Simulation summary

- BaTaNbF6 (P312): DFT-LDA directional harmonic mean hole mass ⟨1/m_h*⟩⁻¹ 0.295 m_0, mixing energy relative to BaTa2F6 and BaNb2F6 in the P-31m structure -1.493 meV per atom
- ordered Zr2.5Ti0.5Sn (I4/mmm): HSE12s frequency of the lowest Γ-point optical mode (negative values denote imaginary frequencies) 40.01 cm-1
- Cl4SeTe3Zr2 (Cm): r²SCAN0 calculated E_g (direct) 2.421 eV
- copper tin fluoride CuSnF6 (P-1), -4.5% [010] uniaxial strain, lateral dimensions fixed: DFT (PBEsol) total magnetic moment per atom 0.1 μ_B/atom
- rock-salt gallium telluride: AM05 D(E) averaged from about 0.4 eV below to about 0.4 eV above E_F 0.367 states/eV per atom
- CdS2SeZn2 (I-4m2), at 1 gigapascals: HSEsol calculated E_g (direct) 2.334 eV
- LaOSe (I4/mmm): DFT (PBEsol) (remark: without LO-TO splitting) ω_max(Γ) 425 cm-1
- intermetallic SrIr2In2 (I4/mmm): DFT-LDA enthalpy of formation -0.3 eV atom⁻¹
- sodium metaborate (Cmc21), ε_[010] = +1.5%, uniaxial: DFT (r2SCAN) E_strain 0.540 meV per atom, stress along the uniaxial loading direction (positive for tension) 0.946 GPa
- aluminum nitride (P42/mnm): PET-OMAD-S (machine-learned potential) S-wave velocity of the polycrystalline material 5.429 km s⁻¹, Debye temperature derived from elastic moduli 812.7 K [experiment: AlN (wurtzite, P63mc): transverse speed of sound = 6333 m/s, Debye temperature = 950 K (0 K, calorimetric)]
- intermetallic NiPd2In3 (P-3m1): DFT (PBEsol) frequency of the lowest Γ-point optical mode (negative values denote imaginary frequencies) 59.35 cm-1
- magnesium mercury zinc selenide Mg2HgZn2Se5 (R3m): DFT (PBEsol) frequency of the lowest Γ-point optical mode (negative values denote imaginary frequencies) 18.53 cm-1
- Hf2S2Se6SnZr (C2): r²SCAN+rVV10 D(E) averaged from about 0.4 eV below to about 0.4 eV above E_F 0.162 states/eV per atom, maximum zone-centre phonon frequency ω_max of the modelled cell 297.7 cm-1, mixing energy relative to Hf2ZrSnSe8 and Hf2ZrSnS8 in the C2/m structure 3.777 meV per atom
- intermetallic Mo3Co2Ni (P-6m2): DFT-LDA total magnetic moment per atom 0.1 μ_B/atom
- CsAgO2 (C2/c): AM05 orientationally averaged electronic relative permittivity ε_r,∞ 3.767, zero-frequency electronic refractive index (directional average) 1.941
- MgHgS2 (R3m), at 4 GPa: DFT (PBEsol) average volume per atom 23 Å³ per atom